With r2SCAN+rVV10, we obtain for the reaction SiH3* → SiH2* + H* (decomposition of an adsorbed fragment; the group's H moves to a surface C atom that is two bonds from its site) at two neighbouring top atoms (C-SiH3 and bare C) on diamond(111) otherwise covered with H (in-plane supercell area of 0.88 nm²) a saddle-point distance R(H···C) of the bond formed in the reaction of 1.58 Å, a TS bond length of the scissile Si-H bond of 1.68 Å and a TS imaginary frequency (lower bound) of 1351 cm^-1. With r2SCAN+rVV10, we obtain for the reaction AsH3(g) + CH3* → AsH2* + CH4(g) (exchange with a surface group; the molecule's H atom bonds to the surface group's C atom, and the rest of the molecule stays on the surface) at a surface In atom on otherwise clean InP(110) surface (H adsorbed on a neighbouring P atom, 1.47 nm² slab cell) a TS distance between the H and C atoms that become bonded of 1.50 Å, a d(As–H) at the TS (bond cleaved) of 1.78 Å, a d(In–C) at the TS (bond cleaved) of 2.35 Å and a lower bound on the TS imaginary frequency of 1117 cm^-1. With r2SCAN+rVV10, we obtain for the reaction O-H* + ZnEt2 → O-ZnEt* + C2H6 (first ligand exchange) on hydroxylated wurtzite ZnO(10-10), with 3.0 terminal OH, 3.0 bridging OH and 3.0 H2O per nm² (1.34 nm² cell) a TS distance between the H and C atoms that become bonded of 1.41 Å, a TS distance between the Zn and O atoms that become bonded of 1.98 Å, a d(O–H) at the TS (bond cleaved) of 1.26 Å, a d(Zn–C) at the TS (bond cleaved) of 2.11 Å and a lower bound on the TS imaginary frequency of 1093 cm^-1. Calculations on the reaction Me* + H* → CH4 (ligand's removal by adsorbed hydrogen; following CH4 → Me* + H*) on bare Al(111) (1.10 nm² cell) with r2SCAN+rVV10 yield a TS distance between the H and C atoms that become bonded of 1.57 Å, a R(H-Al) in the transition-state geometry, shorter of the two bonds broken of 2.15 Å, a TS bond length of the longer of the two H–Al bonds that are cleaved of 2.20 Å, a d(C–Al) at the TS (bond cleaved) of 2.20 Å and a lower bound on the TS imaginary frequency of 1346 cm^-1.